Compound  Symmetry  Method  TaI3Br–NbI3Br mixing energy (C2/m endmembers as reference) [meV atom⁻¹]
NbTaI6Br2  C2  r2SCAN+rVV10  -2.135